Calculated properties

- Zr$_{2}$TiAs$_{2}$ (space group P4/mbm): DFT-r2SCAN reflectivity at 450 nm 46 %, reflectivity at 550 nm 45 %, reflectivity at 633 nm 46 %, reflectivity at 650 nm 46 %
- Y$_{2}$Co$_{2}$Te (space group P6$_{3}$/mmc): DFT-r2SCAN reflectivity at 450 nm 42 %, reflectivity at 550 nm 45 %, reflectivity at 633 nm 43 %, reflectivity at 650 nm 42 %
- Nb$_{2}$AlB$_{6}$ (space group P6/mmm): DFT-r2SCAN reflectivity at 450 nm 51 %, reflectivity at 550 nm 55 %, reflectivity at 633 nm 59 %, reflectivity at 650 nm 59 %
- Mo5Pt3 (space group Cmmm): DFT-r2SCAN reflectivity at 450 nm 61 %, reflectivity at 550 nm 63 %, reflectivity at 633 nm 65 %, reflectivity at 650 nm 66 %
- La$_{2}$Pd$_{5}$Ga$_{3}$ (space group Ibam): DFT-r2SCAN reflectivity at 450 nm 51 %, reflectivity at 550 nm 51 %, reflectivity at 633 nm 56 %, reflectivity at 650 nm 57 %
- ZrIrPdAl (space group F-43m): DFT-r2SCAN reflectivity at 450 nm 34 %, reflectivity at 550 nm 38 %, reflectivity at 633 nm 41 %, reflectivity at 650 nm 43 %
- LaYPdAg (space group Amm2): DFT-r2SCAN reflectivity at 450 nm 43 %, reflectivity at 550 nm 48 %, reflectivity at 633 nm 48 %, reflectivity at 650 nm 48 %
- Ca2CuSb2 (space group Cmc21): r2SCAN+rVV10 reflectivity at 450 nm 38 %, reflectivity at 550 nm 28 %, reflectivity at 633 nm 22 %, reflectivity at 650 nm 22 %
- RbGa$_{7}$ (space group R-3m): DFT-r2SCAN reflectivity at 450 nm 63 %, reflectivity at 550 nm 61 %, reflectivity at 633 nm 59 %, reflectivity at 650 nm 60 %
- TiRhIrPt (space group Pmmm): DFT-r2SCAN reflectivity at 450 nm 68 %, reflectivity at 550 nm 64 %, reflectivity at 633 nm 65 %, reflectivity at 650 nm 65 %
- CaMg8Zn4 (space group I4/mmm): DFT-r2SCAN reflectivity at 450 nm 80 %, reflectivity at 550 nm 80 %, reflectivity at 633 nm 80 %, reflectivity at 650 nm 79 %
- Ti$_{2}$CuSb$_{3}$ (space group P-4m2): DFT-r2SCAN reflectivity at 450 nm 53 %, reflectivity at 550 nm 49 %, reflectivity at 633 nm 46 %, reflectivity at 650 nm 47 %